DFT results

| Compound | Symmetry | System | Method | Remark | Result |
|---|---|---|---|---|---|
| triclinic Ga2MgSe2Te2 | P1 | - | GGA-PBEsol | - | volume 28.2 Å³/atom |
| AuCu5 | Cmmm | (010) surface, 11.0 Å film | r2SCAN+D3(BJ)+SOC | - | work function 4.57 eV |
| trigonal Ni2PdCo3 | P3m1 | (11-20) surface plane, 3.8 Å film | SOGGA | doubtful: it includes the strain energy of another functional's geometry | surface energy 2.61 J/m2 |
| orthorhombic W2TiZrSi8 | C222 | neutral Si vacancy (next to 9 Si, 1 Ti, 2 W and 2 Zr), 24-atom cell, from the pure elements | PET-OMAD-S (machine-learned potential) | - | formation energy 1.62 eV |
| Dion–Jacobson Nb2BiCsO7 | - | N incorporated on the O sublattice (site 4 of 4), 1 in 28 | GGA-PBEsol | - | net spin moment of the cell 1 μB; largest spin moment on one atom 0.397 μB |
| CaPtPdAl2 | P4/nmm | neutral Al-on-Pt antisite, 40-atom cell, from the pure elements | DFT-LDA | doubtful: it includes the strain energy of another functional's geometry | formation energy 2.25 eV |
| tetragonal Na2FrSbS4 | I-42m | (100) surface plane, 11.0 Å film | PET-MAD-S 1.6 (machine-learned potential) | - | surface energy 0.27 J/m2 |
| tetragonal Sn2Pb3S4Se | I4mm | (100) surface plane, 4.2 Å film | HISS+SOC | - | computed smallest direct gap 2.157 eV |